| formula | space group | case | functional | remark | net magnetic moment μ [Bohr magnetons per atom] |
|---|---|---|---|---|---|
| Ni3CdGe4O8 | Pm | - | GGA-PBE | not the ground state | 0.37 |
| CoRh | P-6m2 | on the lattice of CoFe | GGA-PBEsol | - | 0.66 |
| Al₅Co₃ | Im3̄m, cubic | - | GGA-PBEsol | - | 0.07 |
| Cs2TlFeF6 | Fm-3m | +3.38% shear strain between [110] and [001] | GGA-PBE | - | 0.50 |